Simulation summary

diffusion of the interstitial Cu along the Σ3 (112)[1-10] symmetric tilt grain boundary in rock-salt TiN by DFT-r2SCAN (remark: not checked against measurements) → segregation energy from the same defect in bulk TiN (negative if bound) -6.01 eV